## Li3Y3HfSe8 (R-3m)
DFT-r2SCAN results
electron mass m* in the basal (ab) plane: 0.46 mₑ
electron mass parallel to the c-axis: 1.4 mₑ

## PbY6O12 (P-1)
DFT-r2SCAN results
electron m* at 7° relative to the a axis: 0.72 mₑ
conduction-band effective mass at 8° from the normal to the (001) plane: 6.5 mₑ
effective mass of electrons at an angle of 7° to the crystallographic b axis: 28 mₑ

## KEuO2 (P63/mmc)
DFT-r2SCAN results
electron mass m* in the basal (ab) plane: 6.9 mₑ
electron mass parallel to the c-axis: 21 mₑ

## AcMoO4Br (C2/m)
DFT-r2SCAN results
electron m* at 7° relative to the a axis: 2.2 mₑ
conduction-band effective mass at 7° from the normal to the (001) plane: 2.6 mₑ
electron m* (∥ b): 2.8 mₑ

## Th(SO4)(TeO3) (P21/c)
DFT-r2SCAN results
electron m* (∥ b): 3.0 mₑ
electron m* at 4° relative to the a axis: 4.9 mₑ
conduction-band effective mass at 4° from the normal to the (001) plane: 10 mₑ

## Cs2NaBi (Cmcm)
r²SCAN+rVV10 results
electron mass parallel to the c-axis: 0.16 mₑ
electron effective mass along the a axis: 0.17 mₑ
electron m* (∥ b): 0.19 mₑ

## Y2Be2FeSi2O10 (P21/c)
r²SCAN+U results
effective electron mass at 19° to the c direction: 13 mₑ
electron effective mass at 19° from the normal to the bc plane: 24 mₑ
electron m* (∥ b): 35 mₑ

## BaSeO4 (P21/c)
DFT-r2SCAN results
electron m* (∥ b): 0.53 mₑ
conduction-band effective mass at 6° from the normal to the (001) plane: 0.58 mₑ
electron m* at 6° relative to the a axis: 0.64 mₑ

## Rb4SmTm3Se8 (R-3m)
r²SCAN+rVV10 results
electron mass m* in the basal (ab) plane: 0.47 mₑ
electron mass parallel to the c-axis: 0.70 mₑ

## Rb2CuMnSe4 (Fddd)
r²SCAN+rVV10 results
electron mass parallel to the c-axis: 0.63 mₑ
electron m* (∥ b): 1.0 mₑ
electron effective mass along the a axis: 1.3 mₑ

## Sr6La4Zn3Ru2O20 (P1)
DFT-r2SCAN results
electron effective mass along [1−10]: 4.9 mₑ

## YCuZnAs2 (P3m1)
DFT-r2SCAN results
electron mass m* in the basal (ab) plane: 0.43 mₑ
electron mass parallel to the c-axis: 0.39 mₑ

## C13H10Br2N2O (C2/c)
r²SCAN+rVV10 results
conduction-band effective mass at 23° from the normal to the (001) plane: 1.4 mₑ
electron m* (∥ b): 2.8 mₑ
effective electron mass at 5° to the [10−1] direction: 4.3 mₑ

## CsKLiCl3 (Cmcm)
r²SCAN+rVV10 results
electron effective mass along the a axis: 0.45 mₑ
electron mass parallel to the c-axis: 0.47 mₑ
electron m* (∥ b): 0.47 mₑ

## C30H18F4 (P-1)
r²SCAN+rVV10 results
effective electron mass at 19° to the c direction: 1.6 mₑ
electron m* at 4° relative to the a axis: 3.7 mₑ
me* at 18° from the (010) plane normal: 22 mₑ

## C16H18N2Zn (P-1)
r²SCAN+rVV10 results
effective electron mass at 15° to the c direction: 7.8 mₑ
effective electron mass at 25° to the [110] direction: 12 mₑ
effective electron mass at 23° to the [1−10] direction: 23 mₑ